DFT results

- H2O on a GaN(10-10) slab terminated by one OH per top Ga atom and one H per top N atom, molecular adsorption, coverage 1.01 nm⁻²: ωB97M-V//r²SCAN+rVV10 (remark: not checked against measurements) E_slab+ads − E_slab − E_ads,free -0.63 eV
- reactant complex of the gas-phase abstraction Cu(iPr-amd) + CH3 → Cu(CH3CH(CH3)NC(CH3)NC(CH3)CH3) + CH4, doublet; iPr-amd: N,N'-diisopropylacetamidinate: ωB97X-D3(BJ) entropy change from the isolated reactants at 298 K and 1 bar -150.3 J/(mol K), length of the additional Cu-C bond between the two reactants 1.92 angstrom, Cu-C MBO (additional reactant–reactant bond) 1.02, net Hirshfeld charge on the first reactant moiety 0.30 e, excess of spin-up over spin-down electrons on the first reactant's atoms 0.89
- cubic SrTiO3 (space group Pm-3m, cubic), Ta interstitial (Ta_i): DD-RSH-CAM (remark: this charge state isn't settled) Ta–O nearest-neighbour bond length for charge +5 1.81 angstrom, Ta–O nearest-neighbour bond length for charge +4 1.83 angstrom, Ta–O nearest-neighbour bond length for charge +3 1.93 angstrom, Ta–O nearest-neighbour bond length for charge +1 2.02 angstrom
- cobalt silicide CoSi2 (space group Fm-3m, cubic), freestanding 0.92 nm thick membrane with (111) surface orientation, made, 9 atomic layers, Si termination top and bottom, bulk-truncated d12(Si–Co) = 0.77 Å: RPBE on rescaled r²SCAN geometries N(EF) 0.849 states/(eV atom)
- 4H-SiC, Ir atom occupying a Si lattice site (Ir_Si), 4H polytype, +1 charge state at the silicon h site: DFT (PBEsol) (remark: from a small supercell, whose images affect the defect strongly; the force constants are rough) k_stretch(Ir–C) for the 3 nearest C atoms 12.6 eV/Å², Ir–C stretching force constant for the 4th nearest C atom 12.3 eV/Å²
- amorphous oxide with a metal composition of In:Ga:Zn = 2:1:1, In atom (bonded to 4 O at 2.01 to 2.19 Å), defect-free, melt-quenched sample 7: HSE06 on r²SCAN geometries (remark: such values missed their lab check, which had only other elements; a learned potential made the glass) ¹¹⁵In nuclear quadrupole coupling constant (C_Q) 370 MHz
- glassy Ga2O3, O vacancy (charge +1; the missing O was bonded to 3 Ga; nearest metals Ga at 1.6 Å, Ga at 2.8 Å, Ga at 2.9 Å, Ga at 3.2 Å and Ga at 3.3 Å): HSE06 on r²SCAN geometries (remark: not checked against measurements; a learned potential made the glass; this form is never the stable one in HSE06) second-moment width √M2 of the full In, Ga and H ESR hyperfine envelope 216.7 mT, standard deviation of the complete electron paramagnetic resonance line shape from hyperfine coupling to all indium, gallium and hydrogen nuclei but the single largest contributor 5.9 mT, participation ratio (PR) of the spin density as a fraction of a roughly 180-atom cell 0.016
- OH-terminated amorphous HfO2 (6.7 OH nm⁻²), reaction Ru(C6H6)(chd) → Ru(C6H6)* + chd (Ru(C6H6)(chd) = (benzene)(1,3-cyclohexadiene)ruthenium), at a gas pressure of 10 Pa, in a 1.19 nm² simulation cell: transition-state theory on HSE06-D3(BJ)//r²SCAN+rVV10 (remark: r2SCAN+rVV10 missed its lab check on sticking probabilities; a higher saddle may lie on the way; a lower path may exist; a structure isn't fully relaxed; crowded by its periodic images; one patch of a glass that a learned potential made; the saddle covers only part of the step; the saddle may be that of another motion; with estimated vibrations) lg(r_net / s⁻¹) per site, competing pathways excluded, T = 150 °C -22.4, lg(r_net / s⁻¹) per site, competing pathways excluded, T = 250 °C -16.2, lg(r_net / s⁻¹) per site, competing pathways excluded, T = 350 °C -13.7, lg(r_net / s⁻¹) per site, competing pathways excluded, T = 450 °C -12.1